PBEsol predicts that sulfur substituting for phosphorus in tetragonal BaPt$_2$P (No. 141) (1 in 8) has an electronic density of states near the Fermi level (within about 0.4 eV) of 0.327 states/eV per atom. HSE06 gives a film, in (100) orientation, of HfZrCoAs (about 10 Å thick (on the ordered crystal's own axes)) a WF of 4.0 eV.